First-principles data

r2SCAN + harmonic transition-state theory gives trivalent Si center back-bonded to two N atoms and one O atom near the Si(001)/Si4O5N2 interface (4.1 Å into the amorphous Si4O5N2 from interface 1, total charge 0, reaction: Si-H + H′2 → Si-H′ + HH′) (remark: one path at one site in one model; only H's modes are counted; no tunnelling; not checked against measurements) a kinetic isotope effect on the forward rate, hydrogen over deuterium (at 125 °C) of 1.8, a kinetic isotope effect on the forward rate, hydrogen over deuterium (at 400 °C) of 1.9, a kinetic isotope effect on the reverse rate, hydrogen over deuterium (at 125 °C) of 1.7 and a kinetic isotope effect on the reverse rate, hydrogen over deuterium (at 400 °C) of 1.9.
r2SCAN + harmonic transition-state theory predicts that a Si dangling bond (backed by three O) near the interface of SiO2 on Si(001) (3.1 Å into the amorphous SiO2 from interface 1, total charge 0, reaction: Si• + H2 → Si-H + H) (remark: one path at one site in one model; an end point may not be fully relaxed; only H's modes are counted; no tunnelling; the same calculation in HSE06 missed its lab check) has a kinetic isotope effect on the forward rate, hydrogen over deuterium (at 125 °C) of 5.0 and a kinetic isotope effect on the forward rate, hydrogen over deuterium (at 400 °C) of 3.0.
r2SCAN + harmonic transition-state theory predicts that a Si dangling bond (backed by three N) near the interface of Si3N4 on the polar faces of Al0.25Ga0.75N (1.0 Å into the amorphous Si3N4 from interface 2, the N face, (000-1), of Al0.25Ga0.75N against Si3N4, total charge 0, reaction: Si• + H2 → Si-H + H) (remark: one path at one site in one model; only H's modes are counted; no tunnelling; not checked against measurements) has a kinetic isotope effect on the forward rate, hydrogen over deuterium (at 125 °C) of 4.9 and a kinetic isotope effect on the forward rate, hydrogen over deuterium (at 400 °C) of 2.9.
r2SCAN + harmonic transition-state theory predicts that a Ga DB backed by three N atoms near the interface of SiO2 with the polar faces of GaN (0.7 Å into the GaN from interface 1, the Ga face, (0001), of GaN against SiO2, total charge 0, reaction: Ga-H → bare Ga + H on a nearby anion) (remark: one path at one site in one model; only H's modes are counted; no tunnelling; not checked against measurements) has a kinetic isotope effect on the forward rate, hydrogen over deuterium (at 125 °C) of 2.2 and a kinetic isotope effect on the forward rate, hydrogen over deuterium (at 400 °C) of 1.7.
r2SCAN + harmonic transition-state theory gives an N vacancy near the interface of Si3N4 on Si(001) (2.1 Å into the amorphous Si3N4 from interface 1, total charge +1, reaction: among the atoms of the N vacancy + H2, a step that breaks Si-Si and H-H and forms Si-H and Si-H) (remark: one path at one site in one model; a more direct path may be much lower; only H's modes are counted; no tunnelling; not checked against measurements) a kinetic isotope effect on the forward rate, hydrogen over deuterium (at 125 °C) of 1.7, a kinetic isotope effect on the forward rate, hydrogen over deuterium (at 400 °C) of 1.8, a kinetic isotope effect on the reverse rate, hydrogen over deuterium (at 125 °C) of 2.3 and a kinetic isotope effect on the reverse rate, hydrogen over deuterium (at 400 °C) of 1.7.
r2SCAN + harmonic transition-state theory predicts that a Si3≡Si• dangling bond near the Al2O3/Si(001) interface (0.9 Å into the Si from interface 1, the upper (001) face of Si against Al2O3, total charge 0, reaction: Si-H → bare Si + H in a nearby bond) (remark: one path at one site in one model; only H's modes are counted; no tunnelling; the same calculation in HSE06 missed its lab check) has a kinetic isotope effect on the forward rate, hydrogen over deuterium (at 125 °C) of 2.0 and a kinetic isotope effect on the forward rate, hydrogen over deuterium (at 400 °C) of 1.7.
r2SCAN + harmonic transition-state theory predicts that a •C≡C3 dangling-bond defect centered on a top-layer Si site near the SiO2/4H-SiC{0001} interface (model 4) (0.9 Å into the 4H-SiC from interface 1, the Si face, (0001), of 4H-SiC against SiO2, total charge 0, reaction: C• + HCl → C-Cl + H) (remark: one path at one site in one model; only H's modes are counted; no tunnelling; not checked against measurements) has a kinetic isotope effect on the forward rate, hydrogen over deuterium (at 125 °C) of 4.0, a kinetic isotope effect on the forward rate, hydrogen over deuterium (at 400 °C) of 2.3, a kinetic isotope effect on the reverse rate, hydrogen over deuterium (at 125 °C) of 1.4 and a kinetic isotope effect on the reverse rate, hydrogen over deuterium (at 400 °C) of 1.4.
r2SCAN + harmonic transition-state theory predicts that Si_2O≡Si dangling bond near the Si(001)/HfO2 interface (0.4 Å into the Si from interface 1, the upper (001) face of Si against HfO2, total charge +1, reaction: among the atoms of Si-H + H in a bond of the channel, a step that breaks Si-H, Si-O and Si-H and forms Si-Si, Si-H, O-H and Hf-O) (remark: one path at one site in one model; a more direct path may be much lower; only H's modes are counted; no tunnelling; not checked against measurements) has a kinetic isotope effect on the forward rate, hydrogen over deuterium (at 125 °C) of 2.5, a kinetic isotope effect on the forward rate, hydrogen over deuterium (at 400 °C) of 1.9, a kinetic isotope effect on the reverse rate, hydrogen over deuterium (at 125 °C) of 4.8 and a kinetic isotope effect on the reverse rate, hydrogen over deuterium (at 400 °C) of 2.6.
r2SCAN + harmonic transition-state theory gives V_O near an interface of HfO2/SiO2/Si(001) (0.1 Å into the amorphous HfO2 from interface 2, the first interface of SiO2 with HfO2, total charge +1, reaction: H in the O vacancy → the vacancy + H on a nearby anion) (remark: one path at one site in one model; only H's modes are counted, with one too many at the saddle; no tunnelling; not checked against measurements) a kinetic isotope effect on the forward rate, hydrogen over deuterium (at 125 °C) of 1.1 and a kinetic isotope effect on the forward rate, hydrogen over deuterium (at 400 °C) of 1.1.
r2SCAN + harmonic transition-state theory gives a threefold-coordinated N with a dangling bond (bonded to three Ga) near Si3N4/GaN interfaces on polar GaN faces (0.9 Å into the GaN from interface 2, the N face, (000-1), of GaN against Si3N4, total charge 0, reaction: N-H + H′2 → N-H′ + HH′) (remark: one path at one site in one model; only H's modes are counted; no tunnelling; not checked against measurements) a kinetic isotope effect on the forward rate, hydrogen over deuterium (at 125 °C) of 3.5, a kinetic isotope effect on the forward rate, hydrogen over deuterium (at 400 °C) of 2.7, a kinetic isotope effect on the reverse rate, hydrogen over deuterium (at 125 °C) of 4.0 and a kinetic isotope effect on the reverse rate, hydrogen over deuterium (at 400 °C) of 2.9.
r2SCAN + harmonic transition-state theory predicts that a Si dangling bond with back-bonds to two Si and one Ge near the interface between the HfO2/SiO2 bilayer and Si0.75Ge0.25(001) pseudomorphic to Si (0.4 Å into the Si0.75Ge0.25 from interface 1, the upper (001) face of Si0.75Ge0.25 against SiO2, total charge +1, reaction: Si-H + H in a bond of the channel → bare Si + H2) (remark: one path at one site in one model; the reactants have a lower arrangement; only H's modes are counted; no tunnelling; the same calculation in HSE06 missed its lab check) has a kinetic isotope effect on the forward rate, hydrogen over deuterium (at 125 °C) of 1.9 and a kinetic isotope effect on the forward rate, hydrogen over deuterium (at 400 °C) of 1.6.
r2SCAN + harmonic transition-state theory predicts that V_O defect in the interface region of a-Al2O3 on a-InGaZn4O7 (2.1 Å into the amorphous Al2O3 from interface 2, total charge +1, reaction: H in the O vacancy → the vacancy + H on a nearby anion) (remark: one path at one site in one model; the reactants have a lower arrangement; only H's modes are counted; no tunnelling; not checked against measurements) has a kinetic isotope effect on the forward rate, hydrogen over deuterium (at 125 °C) of 1.8 and a kinetic isotope effect on the forward rate, hydrogen over deuterium (at 400 °C) of 1.6.
r2SCAN + harmonic transition-state theory predicts that V_O defect in the interface region of a-HfO2 on a-Al2O3 (1.9 Å into the amorphous HfO2 from interface 1, total charge +1, reaction: H in the O vacancy → the vacancy + H on a nearby anion) (remark: one path at one site in one model; only H's modes are counted; no tunnelling; not checked against measurements) has a kinetic isotope effect on the forward rate, hydrogen over deuterium (at 125 °C) of 1.1, a kinetic isotope effect on the forward rate, hydrogen over deuterium (at 400 °C) of 1.3, a kinetic isotope effect on the reverse rate, hydrogen over deuterium (at 125 °C) of 3.3 and a kinetic isotope effect on the reverse rate, hydrogen over deuterium (at 400 °C) of 2.3.
r2SCAN + harmonic transition-state theory gives an As dangling bond, one As, one Ga and one In backbond, near the Al2O3/In0.5Ga0.5As(001) interface with As-terminated In0.5Ga0.5As (1.3 Å into the In0.5Ga0.5As from interface 1, the upper As-terminated (001) face of In0.5Ga0.5As against Al2O3, total charge 0, reaction: As-H + H′2 → As-H′ + HH′) (remark: one path at one site in one model; only H's modes are counted; no tunnelling; not checked against measurements) a kinetic isotope effect on the forward rate, hydrogen over deuterium (at 125 °C) of 4.2, a kinetic isotope effect on the forward rate, hydrogen over deuterium (at 400 °C) of 2.7, a kinetic isotope effect on the reverse rate, hydrogen over deuterium (at 125 °C) of 3.2 and a kinetic isotope effect on the reverse rate, hydrogen over deuterium (at 400 °C) of 2.4.
r2SCAN + harmonic transition-state theory predicts that an O vacancy near the interface of amorphous Al2O3 on amorphous InGaZnO4 (6.4 Å into the amorphous InGaZnO4 from interface 1, total charge +1, reaction: H in the O vacancy → the vacancy + H on a nearby anion) (remark: one path at one site in one model; may include a change elsewhere in the stack; only H's modes are counted; no tunnelling; not checked against measurements) has a kinetic isotope effect on the forward rate, hydrogen over deuterium (at 125 °C) of 2.1 and a kinetic isotope effect on the forward rate, hydrogen over deuterium (at 400 °C) of 1.6.
r2SCAN + harmonic transition-state theory gives regular In-O bond near the a-Al2O3/a-In3GaZn2O8 interface (3.3 Å into the amorphous In3GaZn2O8 from interface 2, total charge 0, reaction: In-O + H2O → In-OH + H-O) (remark: one path at one site in one model; an end point may not be fully relaxed; only H's modes are counted; no tunnelling; not checked against measurements) a kinetic isotope effect on the forward rate, hydrogen over deuterium (at 125 °C) of 4.2, a kinetic isotope effect on the forward rate, hydrogen over deuterium (at 400 °C) of 2.5, a kinetic isotope effect on the reverse rate, hydrogen over deuterium (at 125 °C) of 3.8 and a kinetic isotope effect on the reverse rate, hydrogen over deuterium (at 400 °C) of 2.4.
r2SCAN + harmonic transition-state theory gives V_O defect in the interface region of a-HfO2 on a-In3GaZn2O8 (0.5 Å into the amorphous In3GaZn2O8 from interface 1, total charge +1, reaction: H in the O vacancy → the vacancy + H on a nearby anion) (remark: one path at one site in one model; only H's modes are counted; no tunnelling; not checked against measurements) a kinetic isotope effect on the forward rate, hydrogen over deuterium (at 125 °C) of 1.9 and a kinetic isotope effect on the forward rate, hydrogen over deuterium (at 400 °C) of 1.6.
r2SCAN + harmonic transition-state theory gives V_O defect in the interface region of a-Al2O3 on a-InGa3Zn2O8 (1.3 Å into the amorphous Al2O3 from interface 2, total charge +2, reaction: H in the O vacancy + H on a nearby anion → the vacancy + H2) (remark: one path at one site in one model; the reactants have a lower arrangement; only H's modes are counted, with one too many at the saddle; no tunnelling; not checked against measurements) a kinetic isotope effect on the forward rate, hydrogen over deuterium (at 125 °C) of 1.7 and a kinetic isotope effect on the forward rate, hydrogen over deuterium (at 400 °C) of 1.2.
r2SCAN + harmonic transition-state theory predicts that an O vacancy near the interface of amorphous Al2O3 on bixbyite In2O3(001) (0.0 Å into the bixbyite In2O3 from interface 1, total charge +2, reaction: H in the O vacancy + H on a nearby anion → the vacancy + H2) (remark: one path at one site in one model; only H's modes are counted; no tunnelling; not checked against measurements) has a kinetic isotope effect on the forward rate, hydrogen over deuterium (at 125 °C) of 1.9, a kinetic isotope effect on the forward rate, hydrogen over deuterium (at 400 °C) of 1.6, a kinetic isotope effect on the reverse rate, hydrogen over deuterium (at 125 °C) of 1.3 and a kinetic isotope effect on the reverse rate, hydrogen over deuterium (at 400 °C) of 1.5.
r2SCAN + harmonic transition-state theory predicts that a Si3≡Si• dangling bond near the Si2N2O/Si(001) interface (1.0 Å into the Si from interface 2, total charge 0, reaction: Si-H + H′2 → Si-H′ + HH′) (remark: one path at one site in one model; only H's modes are counted; no tunnelling; the same calculation in HSE06 missed its lab check) has a kinetic isotope effect on the forward rate, hydrogen over deuterium (at 125 °C) of 1.7, a kinetic isotope effect on the forward rate, hydrogen over deuterium (at 400 °C) of 1.7, a kinetic isotope effect on the reverse rate, hydrogen over deuterium (at 125 °C) of 1.7 and a kinetic isotope effect on the reverse rate, hydrogen over deuterium (at 400 °C) of 1.7.
r2SCAN + harmonic transition-state theory gives a Si dangling bond with back-bonds to two Si and one Ge near the interface between the HfO2/SiO2 bilayer and Si0.5Ge0.5(001) pseudomorphic to Si (0.5 Å into the Si0.5Ge0.5 from interface 1, the upper (001) face of Si0.5Ge0.5 against SiO2, total charge 0, reaction: Si• + H2 → Si-H + H) (remark: one path at one site in one model; the bonds that change differ from those named; the released atom ends up bonded, not free; only H's modes are counted; no tunnelling; the same calculation in HSE06 missed its lab check) a kinetic isotope effect on the forward rate, hydrogen over deuterium (at 125 °C) of 4.8, a kinetic isotope effect on the forward rate, hydrogen over deuterium (at 400 °C) of 2.8, a kinetic isotope effect on the reverse rate, hydrogen over deuterium (at 125 °C) of 3.9 and a kinetic isotope effect on the reverse rate, hydrogen over deuterium (at 400 °C) of 2.2.
r2SCAN + harmonic transition-state theory predicts that an O vacancy near the interface of amorphous Y2O3 on amorphous SiO2 (0.7 Å into the amorphous Y2O3 from interface 1, total charge +1, reaction: H in the O vacancy → the vacancy + H on a nearby anion) (remark: one path at one site in one model; only H's modes are counted; no tunnelling; not checked against measurements) has a kinetic isotope effect on the forward rate, hydrogen over deuterium (at 125 °C) of 1.9 and a kinetic isotope effect on the forward rate, hydrogen over deuterium (at 400 °C) of 1.6.
r2SCAN + harmonic transition-state theory predicts that V_O defect in the interface region of a-HfO2 on a-InGaZnO4 (6.7 Å into the amorphous InGaZnO4 from interface 2, total charge +2, reaction: H in the O vacancy + H on a nearby anion → the vacancy + H2) (remark: one path at one site in one model; the H2 is bound to the site; the reactants have a lower arrangement; only H's modes are counted; no tunnelling; not checked against measurements) has a kinetic isotope effect on the forward rate, hydrogen over deuterium (at 125 °C) of 2.5 and a kinetic isotope effect on the forward rate, hydrogen over deuterium (at 400 °C) of 1.8.
r2SCAN + harmonic transition-state theory predicts that V_O defect in the interface region of a-HfO2 on a-InGaZn4O7 (2.9 Å into the amorphous InGaZn4O7 from interface 2, total charge 0, reaction: the O vacancy + H2 → 2 H on its cations) (remark: one path at one site in one model; the reactants have a lower arrangement; only H's modes are counted; no tunnelling; not checked against measurements) has a kinetic isotope effect on the forward rate, hydrogen over deuterium (at 125 °C) of 3.8 and a kinetic isotope effect on the forward rate, hydrogen over deuterium (at 400 °C) of 2.6.
r2SCAN + harmonic transition-state theory gives a threefold-coordinated Si atom with one dangling bond and three C neighbours, near the interface between Al2O3 and 4H-SiC(0001) (0.8 Å into the 4H-SiC from interface 1, the Si face, (0001), of 4H-SiC against Al2O3, total charge +1, reaction: Si-H + H on an anion → bare Si + H2) (remark: one path at one site in one model; only H's modes are counted, with one too many at the saddle; no tunnelling; the same calculation in HSE06 missed its lab check) a kinetic isotope effect on the forward rate, hydrogen over deuterium (at 125 °C) of 2.6 and a kinetic isotope effect on the forward rate, hydrogen over deuterium (at 400 °C) of 1.6.
r2SCAN + harmonic transition-state theory predicts that V_O defect in the interface region of a-HfO2 on a-In2O3 (6.5 Å into the amorphous In2O3 from interface 2, total charge +1, reaction: H in the O vacancy → the vacancy + H on a nearby anion) (remark: one path at one site in one model; only H's modes are counted; no tunnelling; not checked against measurements) has a kinetic isotope effect on the forward rate, hydrogen over deuterium (at 125 °C) of 1.7, a kinetic isotope effect on the forward rate, hydrogen over deuterium (at 400 °C) of 1.5, a kinetic isotope effect on the reverse rate, hydrogen over deuterium (at 125 °C) of 5.5 and a kinetic isotope effect on the reverse rate, hydrogen over deuterium (at 400 °C) of 2.8.
r2SCAN + harmonic transition-state theory gives an O vacancy near the interface of amorphous SiO2 on amorphous InGaZnO4 (model 2) (6.6 Å into the amorphous InGaZnO4 from interface 1, total charge +1, reaction: H in the O vacancy → the vacancy + H on a nearby anion) (remark: one path at one site in one model; only H's modes are counted; no tunnelling; not checked against measurements) a kinetic isotope effect on the forward rate, hydrogen over deuterium (at 125 °C) of 1.8 and a kinetic isotope effect on the forward rate, hydrogen over deuterium (at 400 °C) of 1.5.
r2SCAN + harmonic transition-state theory predicts that an O vacancy near the amorphous Al2O3/β-Ga2O3(-201) interface (6.0 Å into the β-Ga2O3 from interface 1, total charge +1, reaction: H in the O vacancy → the vacancy + H on a nearby anion) (remark: one path at one site in one model; only H's modes are counted; no tunnelling; not checked against measurements) has a kinetic isotope effect on the forward rate, hydrogen over deuterium (at 125 °C) of 1.7, a kinetic isotope effect on the forward rate, hydrogen over deuterium (at 400 °C) of 1.5, a kinetic isotope effect on the reverse rate, hydrogen over deuterium (at 125 °C) of 4.6 and a kinetic isotope effect on the reverse rate, hydrogen over deuterium (at 400 °C) of 2.6.
r2SCAN + harmonic transition-state theory gives a Ga DB (As_2O back-bonded) near Al2O3/GaAs(001) with Ga termination (0.8 Å into the GaAs from interface 1, the upper cation-terminated (001) face of GaAs against Al2O3, total charge +1, reaction: Ga-H + H in a bond of the channel → bare Ga + H2) (remark: one path at one site in one model; the bonds that change differ from those named; the reactants have a lower arrangement; only H's modes are counted; no tunnelling; not checked against measurements) a kinetic isotope effect on the forward rate, hydrogen over deuterium (at 125 °C) of 2.7 and a kinetic isotope effect on the forward rate, hydrogen over deuterium (at 400 °C) of 1.9.
r2SCAN + harmonic transition-state theory gives a Si dangling bond (backed by three Si) near the interface of SiO2 on Si0.75Ge0.25(001) strained to Si (0.8 Å into the Si0.75Ge0.25 from interface 2, total charge -1, reaction: Si-H + H in a bond of the channel → bare Si + H2) (remark: one path at one site in one model; the bonds that change differ from those named; the reactants have a lower arrangement; only H's modes are counted; no tunnelling; the same calculation in HSE06 missed its lab check) a kinetic isotope effect on the forward rate, hydrogen over deuterium (at 125 °C) of 3.4 and a kinetic isotope effect on the forward rate, hydrogen over deuterium (at 400 °C) of 2.1.
r2SCAN + harmonic transition-state theory gives V_O near the orthorhombic Hf0.5Zr0.5O2(100)/amorphous SiO2 interface (0.3 Å into the orthorhombic Hf0.5Zr0.5O2 from interface 2, total charge +1, reaction: H in the O vacancy → the vacancy + H on a nearby anion) (remark: one path at one site in one model; only H's modes are counted; no tunnelling; not checked against measurements) a kinetic isotope effect on the forward rate, hydrogen over deuterium (at 125 °C) of 2.1, a kinetic isotope effect on the forward rate, hydrogen over deuterium (at 400 °C) of 1.7, a kinetic isotope effect on the reverse rate, hydrogen over deuterium (at 125 °C) of 4.2 and a kinetic isotope effect on the reverse rate, hydrogen over deuterium (at 400 °C) of 2.5.
r2SCAN + harmonic transition-state theory predicts that V_O near the m-HfO2(001)/a-SiO2 interface (5.9 Å into the monoclinic HfO2 from interface 1, total charge +2, reaction: H in the O vacancy + H on a nearby anion → the vacancy + H2) (remark: one path at one site in one model; the reactants have a lower arrangement; only H's modes are counted, with one too many at the saddle; no tunnelling; not checked against measurements) has a kinetic isotope effect on the forward rate, hydrogen over deuterium (at 125 °C) of 1.6 and a kinetic isotope effect on the forward rate, hydrogen over deuterium (at 400 °C) of 1.3.